First-principles data

## La<sub>4</sub>SI<sub>5</sub> (C2/m, no. 12)
r²SCAN+rVV10 results
imaginary part of the dielectric constant due to interband transitions at 0.5 eV: 6.6
imaginary part of the dielectric constant due to interband transitions at 0.75 eV: 17
imaginary part of the dielectric constant due to interband transitions at 1 eV: 17
imaginary part of the dielectric constant due to interband transitions at 1.25 eV: 12
imaginary part of the dielectric constant due to interband transitions at 1.5 eV: 11
imaginary part of the dielectric constant due to interband transitions at 2 eV: 4.4

## niobium vanadium selenide (NbVSe<sub>4</sub>) (P-6m2, no. 187)
r²SCAN+rVV10 results
imaginary part of the dielectric constant due to interband transitions at 0.5 eV: 3.1
imaginary part of the dielectric constant due to interband transitions at 0.75 eV: 2.7
imaginary part of the dielectric constant due to interband transitions at 1 eV: 6.6
imaginary part of the dielectric constant due to interband transitions at 1.25 eV: 6.1
imaginary part of the dielectric constant due to interband transitions at 1.5 eV: 6.3
imaginary part of the dielectric constant due to interband transitions at 2 eV: 9.6